Q: What does r²SCAN+rVV10+SOC give for the Si_Al defect in ScInAlN3 (P2/m) (substituted fraction x = 1/4) (remark: doubtful: it includes the strain energy of another functional's geometry)?
A: The energy of substitution is 2.3 eV.

Q: What does BLYP give for Pb substituting for Mg in MgCu5 (F-43m) (1 in 4) (remark: doubtful: it includes the strain energy of another functional's geometry)?
A: The energy of substitution is 1.7 eV.

Task: estimate the r²SCAN+SOC result for the Nb_Ti defect in ε-Ti2N (P42/mnm) (substituted fraction x = 1/16).
Answer: energy of substitution 0.7 eV

Task: estimate the DFT (LDA) result for the Ga_Si defect in wurtz-stannite Cu2CdSiS4 (substituted fraction x = 1/4) (remark: doubtful: it includes the strain energy of another functional's geometry).
Answer: energy of substitution 0.4 eV

Task: estimate the r²SCAN+rVV10 result for the Ag_In defect in Ca5In (P4/mmm) (substituted fraction x = 1/4).
Answer: energy of substitution 0.7 eV

Q: What does DFT-HSE06 give for La substituting for Yb in YbHg2 (P6/mmm) (1 in 12) (remark: doubtful: it includes the strain energy of another functional's geometry)?
A: The energy of substitution is -0.4 eV.

Task: estimate the DFT-PBEsol result for the Se_P defect in Cd2GeSiP4 (I-4) (substituted fraction x = 1/20) (remark: doubtful).
Answer: energy of substitution 0.4 eV

Task: estimate the DFT-HSE06 result for the Te_Al defect in zinc-blende AlN (substituted fraction x = 1/27) (remark: doubtful: it includes the strain energy of another functional's geometry).
Answer: energy of substitution 10.1 eV

Task: estimate the PET-OMAD-S (machine-learned potential) result for the Cd_In defect in YScInAl (P4mm) (substituted fraction x = 1/8).
Answer: energy of substitution 0.3 eV

Task: estimate the DFT-PBEsol result for Ag substituting for Ru in Ta2RuCo5 (Cmmm) (1 in 4).
Answer: energy of substitution 1.2 eV

Q: What does PET-OMat-S (machine-learned potential) give for Cu substituting for Mg in Mg2AuAg (P4/mmm) (1 in 16)?
A: The energy of substitution is 0.9 eV.

Q: What does MACE-MPA-0 (machine-learned potential) give for Ca substituting for Ba in BaLaTe2 (R3m) (1 in 7)?
A: The energy of substitution is 0.6 eV.

Q: What does DFT-PBEsol give for the Ir_Sr defect (10-fold site) in palmierite-type Sr3V2O8 (substituted fraction x = 1/6)?
A: The energy of substitution is 10.8 eV.

Q: What does BLYP+D3 give for the Cu_Si defect (site 2 of 3) in HP2-SiS2 (substituted fraction x = 1/12) (remark: doubtful: it includes the strain energy of another functional's geometry)?
A: The energy of substitution is 3.9 eV.

Task: estimate the DFT-HSE06 result for the Si_Ga defect in Ti6Ga2N (P4/mmm) (substituted fraction x = 1/8).
Answer: energy of substitution -0.6 eV

Q: What does PET-OMAD-S (machine-learned potential) give for the Si_In defect in InGa5P6 (R3) (substituted fraction x = 1/4)?
A: The energy of substitution is -0.2 eV.